Simulation summary

r2SCAN+rVV10 run on monoclinic ErICl2 in #12 finished: effective mass of electrons in the layer plane = 0.87 mₑ, me* (DOS) = 0.97 mₑ, effective density of states at the conduction band edge at 300 K = 2.4e+19 cm⁻³, energy of the next conduction band above the lowest one = 0.38 eV, effective hole mass = 6.9 mₑ, hole eff. mass (in-plane) = 16 mₑ
r2SCAN+rVV10 run on Tl2AgBr2Cl in Cmc21 finished: effective mass of electrons in the layer plane = 0.46 mₑ, me* (DOS) = 1.5 mₑ, effective density of states at the conduction band edge at 300 K = 4.7e+19 cm⁻³, energy of the next conduction band above the lowest one = 0.00 eV, effective hole mass = 1.8 mₑ, hole eff. mass (in-plane) = 1.6 mₑ
r2SCAN+U+rVV10 run on monoclinic Sn2VF6 in #12 finished: effective mass of electrons in the layer plane = 0.88 mₑ, me* (DOS) = 0.94 mₑ, effective density of states at the conduction band edge at 300 K = 2.3e+19 cm⁻³, ΔE to next CB (same spin) = 0.43 eV, effective hole mass = 9.2 mₑ, hole eff. mass (in-plane) = 7.7 mₑ
r2SCAN+rVV10 run on monoclinic TlReOCl4 in #12 finished: effective mass of electrons in the layer plane = 0.54 mₑ, me* (DOS) = 4.1 mₑ, effective density of states at the conduction band edge at 300 K = 2.1e+20 cm⁻³, ΔE to next CB (same spin) = 0.01 eV, effective hole mass = 2.0 mₑ, hole eff. mass (in-plane) = 1.9 mₑ
r2SCAN+rVV10 run on MgHg2Cl6 in P-1 finished: effective mass of electrons in the layer plane = 0.50 mₑ, me* (DOS) = 0.51 mₑ, effective density of states at the conduction band edge at 300 K = 9.1e+18 cm⁻³, energy of the next conduction band above the lowest one = 0.55 eV, effective hole mass = 1.9 mₑ, hole eff. mass (in-plane) = 1.4 mₑ
r2SCAN+rVV10 run on monoclinic C7H7ClCuN in #14 finished: effective mass of electrons in the layer plane = 10 mₑ, me* (DOS) = 12 mₑ, effective density of states at the conduction band edge at 300 K = 1.1e+21 cm⁻³, energy of the next conduction band above the lowest one = 0.00 eV, effective hole mass = 8.3 mₑ, hole eff. mass (in-plane) = 6.4 mₑ
r2SCAN+U+rVV10 run on orthorhombic ordered TiI0.5Cl1.5 in #31 finished: effective mass of electrons in the layer plane = 4.6 mₑ, me* (DOS) = 5.4 mₑ, effective density of states at the conduction band edge at 300 K = 3.2e+20 cm⁻³, ΔE to next CB (same spin) = 0.03 eV, effective hole mass = 10 mₑ, hole eff. mass (in-plane) = 6.7 mₑ
r2SCAN+rVV10 run on monoclinic Mg(O2)F2 in #12 finished: effective mass of electrons in the layer plane = 3.3 mₑ, me* (DOS) = 7.6 mₑ, effective density of states at the conduction band edge at 300 K = 5.2e+20 cm⁻³, ΔE to next CB (same spin) = 0.40 eV, effective hole mass = 7.7 mₑ, hole eff. mass (in-plane) = 5.1 mₑ
r2SCAN+rVV10 run on monoclinic KTc2O2F9 in #13 finished: effective mass of electrons in the layer plane = 16 mₑ, me* (DOS) = 7.7 mₑ, effective density of states at the conduction band edge at 300 K = 5.4e+20 cm⁻³, ΔE to next CB (same spin) = 0.00 eV, energy offset to the CBM of the other spin channel = 0.25 eV, effective hole mass = 15 mₑ
r2SCAN+rVV10 run on orthorhombic C12H12GdNaO12 in #20 finished: effective mass of electrons in the layer plane = 2.3 mₑ, me* (DOS) = 3.0 mₑ, effective density of states at the conduction band edge at 300 K = 1.3e+20 cm⁻³, ΔE to next CB (same spin) = 0.52 eV, energy offset to the CBM of the other spin channel = 0.00 eV, effective hole mass = 3.1 mₑ
r2SCAN+rVV10 run on monoclinic NaTaOCl4 in #5 finished: effective mass of electrons in the layer plane = 1.0 mₑ, me* (DOS) = 2.7 mₑ, effective density of states at the conduction band edge at 300 K = 1.1e+20 cm⁻³, energy of the next conduction band above the lowest one = 0.15 eV, effective hole mass = 3.2 mₑ, hole eff. mass (in-plane) = 2.3 mₑ
r2SCAN+rVV10 run on GaOF in Pmmn finished: effective mass of electrons in the layer plane = 0.35 mₑ, me* (DOS) = 0.38 mₑ, effective density of states at the conduction band edge at 300 K = 5.9e+18 cm⁻³, energy of the next conduction band above the lowest one = 2.86 eV, effective hole mass = 1.6 mₑ, hole eff. mass (in-plane) = 1.1 mₑ